{"formula": "O diffusion into the Ru(10-11) surface", "case": "4.5 O/nm² (3/cell), weakest-bound adatom, surface → subsurface (≤ 2.15 Å deep), most stable site of each, rest on the surface", "xc": "rev-vdW-DF2 + harmonic transition-state theory", "remark": "not checked against measurements", "decadic logarithm of the 200 °C rate coefficient in s⁻¹": -20.0, "decadic logarithm of the 300 °C rate coefficient in s⁻¹": -14.3, "decadic logarithm of the 400 °C rate coefficient in s⁻¹": -10.3}